With DFT (PBE), we obtain for Ti$_2$Pt$_2$SiGe (space group P$\bar{4}$m2) an energy of mixing ΔE$_{mix}$ (reference states: TiPtGe and TiPtSi, both in space group F$\bar{4}$3m) of -0.447 meV/atom.